G0W0 from r2SCAN + r2SCAN relaxation energies run on zinc blende GeSi (F-43m, cubic), I_Ge center (remark: not converged with the cell's size; not checked against measurements) finished: transition level above valence band (+2/+1) = 0.43 eV
r2SCAN with HSE06 band edges run on Si2CN4 (Aea2, orthorhombic), As_i center (remark: a lower state may be missing; an unsure finite-size correction; the host's gap may be too narrow) finished: transition level above valence band (+3/+2) = 0.68 eV, transition level below conduction band (+3/+2) = 5.10 eV, transition level above valence band (+2/+1) = 1.29 eV, transition level below conduction band (+2/+1) = 4.48 eV
r2SCAN run on α-GaN, W_i center, spin magnetic moments of 0 and 1 μB in charge states +4 and +3, respectively, metastable in charge state +4 (remark: this method missed its lab check) finished: transition level above valence band (+4/+3) = 0.36 eV, transition level below conduction band (+4/+3) = 2.00 eV
r2SCAN with HSE06 band edges run on wurtzite AlN (P63mc), interstitial W (remark: a lower state may be missing; spin-orbit coupling matters here, and is left out; less sure for a partly filled d or f shell; an unsure finite-size correction; the host's gap may be too narrow) finished: transition level above valence band (+3/+2) = 2.19 eV, transition level below conduction band (+3/+2) = 3.40 eV, transition level above valence band (+2/+1) = 3.00 eV, transition level below conduction band (+2/+1) = 2.60 eV
r2SCAN with HSE06 band edges run on tetragonal PbTiO3, S_O center, site 1b, first coordination shell 1 × Ti, average site–Ti distance 1.76 Å (remark: an unsure finite-size correction; the host's gap is unsure) finished: transition level above valence band (+6/0) = 0.47 eV, transition level below conduction band (+6/0) = 2.58 eV
DD-RSH-CAM run on rutile SnO2 (P42/mnm), Sc on Sn's site (remark: less sure for a partly filled d or f shell; a lower state may be missing; the host's gap may be too wide; this method missed its lab check) finished: transition level above valence band (0/-1) = 1.81 eV, transition level below conduction band (0/-1) = 2.33 eV
r2SCAN with HSE06 band edges run on InAl7N8 (Cm, monoclinic), P_i center, chemically ordered alloy (remark: a lower state may be missing; the host's gap may be too narrow) finished: transition level above valence band (+1/0) = 2.27 eV, transition level below conduction band (+1/0) = 2.26 eV, transition level above valence band (0/-1) = 3.31 eV, transition level below conduction band (0/-1) = 1.22 eV
r2SCAN run on HfO2 (Pca21, orthorhombic), V_O center, minimum-energy configuration at every charge state (remark: its two charges lie on unlike sites or axes; not checked against measurements) finished: transition level above valence band (+1/0) = 3.10 eV, pressure coefficient of the transition level's height above the valence band (+1/0) = -7 meV/GPa, pressure coefficient of the transition level's depth below the conduction band (+1/0) = 18 meV/GPa